Calculated properties

- Ti7Zn16SiO32(22-1) surface (space group No. 12): DFT-r2SCAN (remark: may be polar) surface energy 1.40 J/m2
- Ga2ZnGeN4(103) surface (space group No. 121): r2SCAN+rVV10 surface energy 2.61 J/m2
- InAsS4(121) surface (space group No. 82), terminated at a different atomic plane: DFT-r2SCAN surface energy 0.39 J/m2
- Sn5Ba3(110) surface (space group No. 63): DFT-r2SCAN surface energy 0.48 J/m2
- SnInCuS4(110) surface (space group No. 74): r2SCAN+rVV10 surface energy 0.63 J/m2
- PtPd2Nb(100) surface (space group No. 59): DFT-r2SCAN surface energy 1.86 J/m2
- Ca2Sb2O7 (space group Imma), (110) surface: DFT-r2SCAN surface energy 1.34 J/m2
- Li4OBr2(001) surface (space group No. 139): r2SCAN+D4 surface energy 0.17 J/m2
- La3Co4Si4 (space group I-43m), (310) surface: DFT-r2SCAN surface energy 1.54 J/m2
- AlMnCl6(13-1) surface (space group No. 5): r2SCAN+rVV10 surface energy 0.26 J/m2
- SnAg2Te3(111) surface (space group No. 9): r2SCAN+rVV10 surface energy 0.40 J/m2
- Zr6GaN3(10-1) surface (space group No. 11): DFT-r2SCAN surface energy 1.79 J/m2